{"compound": "Lu2Mo4O15", "space_group": "P21/c", "method": "DFT (r2SCAN)", "total magnetic moment per atom [μB per atom]": 0.00}
{"compound": "Sr2Rh2Si", "space_group": "C2/c", "method": "DFT (r2SCAN)", "total magnetic moment per atom [μB per atom]": 0.00}
{"compound": "monoclinic Ag2CdSiS4", "space_group": "Pc", "method": "DFT (r2SCAN)", "total magnetic moment per atom [μB per atom]": 0.00}
{"compound": "rhombohedral zirconium niobium carbide ZrNb2C2", "space_group": "R-3m", "method": "DFT (PBEsol)", "total magnetic moment per atom [μB per atom]": 0.00}